{"compound": "corundum (Al2O3)", "system": "complex formed by Ca on the Al site and Cl on the O site (Ca_{Al}–Cl_{O}), charge +1, spin 1/2, about C1 symmetry, nucleus: Al with 6 O at 1.85 to 1.97 Å, 1.87 Å from the atom with the most spin", "method": "HSE06 hybrid DFT", "remark": "the isotropic part lacks core polarization", "principal ²⁷Al hyperfine coupling of smallest magnitude [MHz]": -10.6, "intermediate-magnitude principal value of the ²⁷Al hyperfine tensor [MHz]": -12.6, "largest-magnitude principal value of the ²⁷Al hyperfine tensor [MHz]": -13.3}
{"compound": "w-AlN", "system": "complex formed by Be on the Al site and Y on the Al site (Be_{Al}–Y_{Al}), charge 0, spin 1/2, about C1 symmetry, nucleus: Al with 4 N at 1.84 to 1.94 Å, 1.94 Å from the atom with the most spin", "method": "HSE06 hybrid DFT", "remark": "the isotropic part lacks core polarization", "principal ²⁷Al hyperfine coupling of smallest magnitude [MHz]": -17.8, "intermediate-magnitude principal value of the ²⁷Al hyperfine tensor [MHz]": -19.7, "largest-magnitude principal value of the ²⁷Al hyperfine tensor [MHz]": -20.3}